According to DD-RSH-CAM, the S self-interstitial in 1T-S2Zr (P-3m1, no. 164) has a (+2/0) charge transition level above the VBM of 0.58 eV, a (+2/0) charge transition level below the CBM of 1.27 eV, a (0/-2) charge transition level above the VBM of 1.84 eV and a (0/-2) charge transition level below the CBM of 0.00 eV. According to r2SCAN with HSE06 band edges, a Ba vacancy defect in BaF4Zn (Cmc21, no. 36) (remark: further charges may be stable) has an E_ZPL (electron capture, initial charge -1) of 4.90 eV, a relaxation energy for electron capture in charge state -1 of 1.71 eV, an average vibrational quantum for electron capture by a centre of charge -1 of 60 meV, a lower limit of the Huang-Rhys parameter for electron capture at q = -1 of 28.4, a classical barrier for nonradiative electron capture in the -1 charge state of 1.49 eV and a luminescence peak if a centre of charge -1 captures an electron radiatively of 3.19 eV. At the r2SCAN with HSE06 band edges level, an As vacancy defect in Al3As4In (P-43m, no. 215) shows an unpaired electron count at charge +3 of 0.00, an unpaired electron count at charge +1 of 0.00, an unpaired electron count at charge 0 of 1, an unpaired electron count at charge -1 of 0.00, an unpaired electron count at charge -2 of 1 and an unpaired electron count at charge -3 of 0.00. According to r2SCAN+rVV10, the (001) surface plane of BeSb2Sn (I-42d, no. 122) (top layer a half layer of Sb, then BeSn) has a γ_avg of 0.85 J/m^2 and a half the trace of the mean surface stress tensor (tensile positive) of 0.7 N/m. At the r2SCAN+rVV10 with HSE06 band edges level, a S vacancy defect in As2S2Se (P21/c, no. 14) (Wyck. 4e, frac. coords 0.37 0.63 0.38, defect's lowest-energy growth limit) (remark: further charges may be stable) shows a formation energy (EF = Eg/2) of 0.90 eV. According to HSE06, a Ca–Ga defect pair (Ca_Ga–Ga_i) in monoclinic Ga2O3 has a pair binding energy for Fermi level at the host's own trapped hole's level (energy cost of separating the pair) of 0.89 eV, a pair binding energy for Fermi level in the middle of the gap (energy cost of separating the pair) of 1.62 eV, a pair binding energy for Fermi level at the conduction band minimum (energy cost of separating the pair) of 0.77 eV and a pair binding energy for neutral defects (energy cost of separating the pair) of 4.19 eV. According to r2SCAN, a random alloy of Mo0.738Cr0.262Si2 (P6222, no. 180) has a mean first-shell distance R for Mo–Si pairs of 2.60 Å and a mean first-shell distance R for Cr–Si pairs of 2.55 Å. According to r2SCAN with HSE06 band edges, a Cu vacancy defect in Cu2HgS3SeSn (Cm, no. 8) (at the allowed chemical potentials that minimize its formation energy) has an E_form at the VBM (q = 0) of 0.81 eV and an E_form at the VBM (q = -1) of 0.86 eV.